Calculated properties

At the DFT (r2SCAN) level, vacant O site in low-density amorphous InGaZnO4 (mass density 4.75 g/cm³) (168-atom model no. 2) (remark: a learned potential made the glass; not checked against measurements; the RPA puts such levels lower in energy) shows an E_C − ε(+2/0) with each charge state at its lowest-energy site of -0.02 eV.